Within DD-PBE0 on HSE06 geometries, F on the C site (F_{C}) in 4H-SiC (4H, k site of the C sublattice, charge state +2 with S = 1/2, near-Cs symmetry) (remark: this charge is never the stable one) is found to have a total net spin on carbon atoms of 0.20 electrons, a total net spin on fluorine atoms of 0.12 electrons and a total net spin on silicon atoms of 0.68 electrons.